Calculated properties

## bare Re(0001), ordered monolayer of the thiol C10H5F17S (R-SH → RS* + ½ H2, R = 1H,1H,2H,2H-perfluorodecyl), 2.54 molecules per nm², 1 per cell
rev-vdW-DF2 results
remark: this kind of calculation missed its lab check; such tilts were far too large
tail-group tilt (from surface normal): 47 deg

## gas-phase reaction GeCl4 + HBr → GeBrCl3 + HCl
transition-state theory with Eckart tunneling on PBE0-D3(BJ)//ωB97X-D3(BJ) results
remark: the same calculation in ωB97M-V missed its lab check on rates
log10 of the high-pressure-limit rate constant (cm³ molecule⁻¹ s⁻¹) at 100 °C: -29.5
log10 of the high-pressure-limit rate constant (cm³ molecule⁻¹ s⁻¹) at 200 °C: -25.9
log10 of the high-pressure-limit rate constant (cm³ molecule⁻¹ s⁻¹) at 300 °C: -23.6
log10 of the high-pressure-limit rate constant (cm³ molecule⁻¹ s⁻¹) at 400 °C: -21.9

## (Zn, Sn)-codoped GaN in the rocksalt structure (25% and 25% of cation sites, respectively), σ = 0, single SQS configuration, Ga24Zn12Sn12N48
HSE06 on r²SCAN+rVV10 geometries results
remark: this method missed its lab check
computed band gap (counting any defect levels): 2.0 eV

## wurtzite AlN with O on 6.25% of the anion sites and compensating vacancies on 2.08% of the cation sites, (0001) film at -2% biaxial strain, Al47N45O3 cell, uniform polarization reversal through the layered hexagonal structure
r²SCAN+rVV10 results
remark: this method missed its lab check; real films switch at far lower fields
intrinsic coercive field from the maximum slope of the switching path, forward: 46.6 MV/cm
ideal coercive field from the steepest point of the switching energy profile, backward: 46.6 MV/cm

## bare C54-TiSi2(001), O atom (bonded to C; O-C 1.14 Å) of intact adsorbed Mo(CO)6, coverage 0.64 per nm²
r²SCAN+rVV10 results
remark: the thin slab distorts; the surface is metastable, as it has a lower form; at best metastable, as a reacted form is lower
height relative to the topmost heavy atom of the surface before adsorption: 4.0 angstrom

## amorphous In-Ga oxide (In:Ga = 1:5), Ga atom (bonded to 5 O at 1.83 to 2.02 Å), defect-free, quenched sample 3
DFT-r2SCAN results
remark: such values missed their lab check; a learned potential made the glass
⁷¹Ga NMR quadrupolar coupling parameter C_Q: -14.8 MHz
quadrupolar asymmetry: 0.26

## a-SiO2 of ordinary density, built by bond switching, containing one interstitial La atom, Fermi energy at midgap
r²SCAN+rVV10 on r²SCAN geometries results
remark: not checked against measurements; the glass is a bond-switching model
minimum-energy charge state q: 1 e

## bixbyite In2O3 (Ia-3, #206), substitutional Mg impurity at the In site, 24d site, 6-fold O coordination, mean distance 2.19 Å
DFT-HSE06 results
remark: a charge may not be stable; a further charge may be stable; not checked against measurements
highest stable charge state: 1 e

## gaseous MoCpMe, name: (cyclopentadienyl)(methyl)molybdenum
binary-encounter-Bethe (BEB) theory on G0W0 levels//ωB97X-D3(BJ) results
remark: not checked against measurements
total electron-impact ionization cross section at 8 eV: 0.691 Å²
total electron-impact ionization cross section at 10 eV: 1.94 Å²
total electron-impact ionization cross section at 12 eV: 3.68 Å²
total electron-impact ionization cross section at 15 eV: 6.58 Å²
total electron-impact ionization cross section at 20 eV: 11.4 Å²
total electron-impact ionization cross section at 30 eV: 17.9 Å²

## amorphous In-Ga-Zn oxide (In:Ga:Zn = 1:3:6), 11 O atoms (those within 4 Å of the defect) at interstitial H (charge -1; as H on metal; nearest metals Zn at 1.6 Å, Zn at 1.7 Å, Zn at 2.8 Å, Zn at 2.8 Å and Ga at 2.9 Å)
DFT-r2SCAN results
remark: not checked against measurements; a learned potential made the glass; usually not the lowest form at this charge; includes a lasting rearrangement of the glass; without the cell's charged background, about 0.2 eV higher per unit of positive charge
mean initial-state ΔEB(O 1s) relative to the same atoms with no defect: -0.15 eV

## Bi migration along the fcc Ir Σ11 (113)[1-10] symmetric tilt GB
DFT-PBEsol results
remark: the same calculation in r2SCAN missed its lab check
activation energy for diffusion along [1-10] (including any defect formation energy): 2.79 eV
activation energy for diffusion along [33-2] (including any defect formation energy): 3.69 eV
activation energy in the easiest direction minus the bulk value: -1.04 eV
lowest grain-boundary diffusion activation energy relative to bulk, including the segregation energy: -1.91 eV

## O-site F dopant in a-InGaZnO4 (3 K/ps quench), fourfold-coordinated O site, originally 1.96 Å from Zn, 2.02 Å from Ga, 2.19 and 2.26 Å from two In
DFT-HSE06 results
remark: a learned potential made the glass; not checked against measurements; one site in one model; one of its charges may have a lower form; in a larger cell the conduction band may take its electrons
trap depth Ec − Et (+/-): -0.65 eV

## indium zinc oxide (amorphous, 2 In per 1 Zn), O atom (bonded to 3 In and 1 Zn; to 2 In and 1 Zn without the defect; 3.00 Å from the defect) at an O vacancy holding one H (charge -1; as H on metal; the missing O was bonded to 3 In; nearest metals In at 1.9 Å, In at 2.0 Å, In at 2.7 Å, Zn at 3.0 Å and Zn at 3.1 Å)
HSE06 on r²SCAN geometries results
remark: such values missed their lab check; a learned potential made the glass; it may ionize in a larger cell; metals trap two of the electrons, and in HSE06 such forms are almost never as stable as charge +1
¹⁷O NMR quadrupolar coupling parameter C_Q: 3.33 MHz

## NbSi2 (P6222, #180), Ca diffusion by exchange with a vacancy, Si-site substitutional–vacancy pair, vacancy also on the Si site
optB86b-vdW on r²SCAN geometries results
remark: not checked against measurements; activation energies built on it missed their lab check
migration energy along [001]: 1.80 eV
upper limit on the migration energy for diffusion in all three dimensions: 2.11 eV
highest saddle-point energy for solute jumps, relative to the most stable solute–vacancy pair: 1.68 eV

## intermediate in the aqueous cleavage of the Si-H bond of Si(SiH3)3-H (a cluster model of silicon) by HF2⁻, 4 further explicit waters, etchant at 1 mol/L, associative path; at this point: adduct
ωB97M-V/SMD//B3LYP-D4 results
WBI of the Si–H bond to the leaving group: 0.91
IAO charge on the central Si atom: 0.34 e
leaving H atom charge (IAO): -0.15 e
Si-F Wiberg bond order (new bond): 0.25

## single W adatom on bare rutile TiO2(110), adsorption only, no surface reaction
rev-vdW-DF2 results
remark: the same calculation in r2SCAN+rVV10 missed its lab check; rests on an intact structure that is metastable against reacting with the surface; depends on the slab's thickness
Eb = E_slab + E_atom − E_slab+atom: 4.50 eV

## β-Ga2O3, substitutional Li impurity at the Ga site, charge -1, spin 1/2, on the Ga site with 4 O at a mean 1.84 Å, about Cs symmetry, nucleus: Ga with 6 O at 1.84 to 2.13 Å, 4.3 Å from the atom with the most spin, mean of 2 alike
DD-PBE0 on HSE06 geometries results
remark: the isotropic part lacks core polarization
⁶⁹Ga isotropic hyperfine coupling: -3.03 MHz
Ga-69 dipolar hyperfine constant A_dip (A∥ = A_iso + 2A_dip): 0.21 MHz

## single Co atom adsorbed on a pseudomorphic Ag bilayer on Ru(0001)
r²SCAN+rVV10 results
remark: not checked against measurements; a lower site may have been missed; the adatom is metastable, as it's lower once it enters or rearranges the surface; it may sink or react before it hops; the adatom is partly embedded, or the surface buckles under it; the added element's arrangement is assumed
lowest hopping diffusion barrier: 0.145 eV

## wurtzite Al0.86Sc0.14N(0001) film sandwiched between Ta-terminated TaN(111) electrodes under short-circuit conditions, idealized single-domain stack with sharp interfaces, film of 8 cation planes with minority cations ordered in zigzag chains, its in-plane lattice imposed on TaN (NaCl prototype)
TASK on r²SCAN+rVV10 geometries results
remark: not checked against measurements; an electrode reconstructed
E⊥ in the film (normal to the film plane, negative if opposing P): 1.0 MV/cm

## H_i point defect near the interface of a-ZrO2 on a-Al2O3, 0.3 Å from interface 2 in a-Al2O3, bonded to 1 O for q = +1 and to 2 Zr for q = -1, EF at the VBM of a-ZrO2, relative to H2 molecules
DFT-r2SCAN results
remark: one site in one model; its depth differs with its charge; not checked against measurements
ΔHf (q = +1): -2.24 eV

## shorted capacitor of wurtzite Al0.67Sc0.33N (0001) on Pt(111) and under Hf-ended HfN(111), 8 cation planes thick, ordered alloy with zigzag chains of the rarer cation, fcc Pt and rock-salt HfN strained to fit the film, abrupt single-domain model, at the bottom electrode
spin-polarized r²SCAN+rVV10 on geometries relaxed without spin results
remark: the same calculation in r2SCAN+rVV10 missed its lab check; includes any change in the interface's bonding
change in electron Schottky barrier height on polarization reversal (P away from minus toward the electrode): -0.61 eV

## Mo (Im-3m, #229), randomly distributed Pd_Mo substitutional defects, 12.0 for every 100 atomic sites of the perfect crystal
r²SCAN on PBEsol geometries results
N(EF): 0.70 states/(eV atom)

## a Si dangling bond (backed by two Ge and one Si) near the interface of HfO2/SiO2 on Si0.75Ge0.25(001) strained to Si, 0.6 Å into the Si0.75Ge0.25 from interface 4, the lower (001) face of Si0.75Ge0.25 against SiO2, total charge 0, reaction: Si• + HF → Si-F + H
DFT-r2SCAN results
remark: one path at one site in one model; not checked against measurements
ΔE of reaction, isolated reactants to isolated products: 0.48 eV

## bond cleavage in Ta(CH3O)(NH3)* yielding Ta(CH3O)(NH2)* + H* on ε-TaN(10-11) terminated by N atoms
optB88-vdW//rev-vdW-DF2 results
remark: the same calculation in rev-vdW-DF2 missed its lab check
barrier height from the adsorbed reactant to the transition state: 0.54 eV